Computed values

crystal  system  method  remark  result
the reaction Al(CH3)3* → Al(CH3)2* + CH3* on Al-terminated Ni2Al3(10-11)  -  r2SCAN+rVV10//rev-vdW-DF2  this method puts whole depositions too far uphill  ΔE of reaction with adsorbates at infinite separation -0.64 eV
α-cristobalite SiO2(101) with 4.9 single silanols per nm²  band of the scissor of CH2 bonded to C and Ru (mixed with the C-C stretch of CH2 bonded to C and Ru; antisymmetric deformation of CH3 bonded to C; 2 modes per cell) at the reacting site after the step O-H* + Ru(EtCp)(dmpd) → O-Ru(dmpd)* + EtCpH (dmpd = 2,4-dimethylpentadienyl), 1.6 nm² cell  DFT-PBEsol  not checked against measurements; the product may have lower forms  per-cell infrared absorption intensity for light polarized normal to the surface 0.2 km/mol
dimerized Ge(100) (2×1) fully covered by OH/H pairs, one per dimer, with the OH groups in line along one side of the row  C atom (in C4H10AlO; bonded to 3 H and Al) of the adsorbed product of the step O-H* + AlMe2(OiPr) → O-AlMe(OiPr)* + CH4, surface coverage 0.78 nm⁻²  HSE06 ΔSCF on r2SCAN+rVV10 geometries  its lab check passed, but had no case like this; the product may have lower forms  C 1s BE (vs. E_vac of the adsorbate-free surface, one-point calibration to experiment) 288.14 eV
amorphous ternary oxide containing indium and gallium in a mole ratio of 1 to 5  O atom (bonded to 1 In and 3 Ga; 3.10 Å from the defect) at an O vacancy (charge +2; the missing O was bonded to 3 Ga; nearest metals Ga at 2.0 Å, Ga at 2.0 Å, Ga at 2.3 Å, Ga at 2.8 Å and Ga at 3.0 Å)  DFT-r2SCAN  such values missed their lab check; a learned potential made the glass  ¹⁷O C_Q -2.88 MHz; asymmetry ηQ of the quadrupole coupling tensor 0.51
wurtzite GaN  Li–P defect pair (LiGa–PN), charge state -2  DFT-r2SCAN  such values missed their lab check  initial-state contribution to the N 1s XPS binding-energy shift from the pristine crystal, averaged over 3 atoms 2.4 Å from the defect centre -1.92 eV; initial-state shift in N 1s core-electron binding energy (ΔCEBE) from its perfect-crystal value, for a single atom 3.8 Å from the defect center -0.70 eV
hydroxylated hexagonal La2O3(0001) surface with 10.0 OH/nm²  reaction OH* + AcOH → OAc* + H2O (surface group's replacement), surface supercell of 1.20 nm²  r2SCAN+rVV10  the product isn't quite the equation's  La-O internuclear distance across the new bond in the optimized product structure 2.53 Å
polar Pca2₁ phase of ZrO2 with 12.5 cat.% Ce  Zr28Ce4O64 SQS (one configuration), (111) film strained biaxially by -2%, collective polarization reversal, anions crossing the cation planes, Pbcm-mediated  DFT-PBEsol  the same calculation in r2SCAN+rVV10 missed its lab check; real films switch at far lower fields  homogeneous-switching coercive field from the path's steepest slope, forward 12.9 MV/cm; intrinsic switching field from the maximum slope of the energy path, backward 12.3 MV/cm
4H-SiC  Cl–N defect pair (ClC–NC), 4H polytype, charge -1, spin 1/2, on the hexagonal site of C and the hexagonal site of C, about C1 symmetry, nucleus: C with 4 Si at 1.83 to 1.89 Å, 1.83 Å from the atom with the most spin  r2SCAN on HSE06 geometries  rough, as it's sensitive to the k-mesh; in a test radical the isotropic part was over 25% off the all-electron value  carbon-13 contact hyperfine coupling 32.7 MHz; dipolar part of the ¹³C hyperfine interaction, (A∥ − A_iso)/2 2.14 MHz
reaction RhCp(CO)2* + O* → Rh(cyclo[CCHCHCHCH])(CO)2* + OH* on Rh(211) precovered with 7.9 O per nm²  A = 1.78 nm²  optB88-vdW//rev-vdW-DF2  the same calculation in rev-vdW-DF2 missed its lab check on clean surfaces' barriers; the barrier may be too high, as the path starts above the reactants' lowest state; the layer rearranges into a higher form than its reference, and a lower one may exist; the clean surface's cell may differ in width  transition-state destabilization relative to the clean surface, both energies referenced to the gas (positive = less stable) 3.55 eV
bare W(110) surface  O atom (bonded to C, and to W of the surface; one of 2 alike) of intact adsorbed tricarbonyl(1,3-cyclohexadiene)ruthenium, surface coverage 0.88 nm⁻²  PBEsol ΔSCF on r2SCAN+rVV10 geometries  not checked against measurements; partly dissociated, with a bond stretched by over 18%  core-level O 1s binding-energy shift (relative to O bonded to C in gaseous Ru(chd)(CO)3, after adding the adsorbate-free surface's work function) -3.34 eV
Si-terminated bare CoSi2(111) surface (outermost trilayer Si-Co-Si)  C atom (bonded to 3 H and Al) of intact adsorbed AlMeCl2, surface coverage 0.91 nm⁻²  PBEsol ΔSCF on r2SCAN+rVV10 geometries  not checked against measurements; at best metastable, as a reacted form is lower  core-level C 1s binding-energy shift (relative to C bonded to 3 H and Al in gaseous AlMeCl2, after adding the adsorbate-free surface's work function) -2.06 eV
MgAl2O4 spinel  Pd interstitial defect (Pd_{i}), chemical potentials referenced to the elemental phases  DFT-HSE06  a lower state may be missing; the guest may have taken a host atom's site; a hybrid suits this metal reservoir poorly; not checked against measurements  charge-state +4 formation energy (EF at the VB maximum) -2.47 eV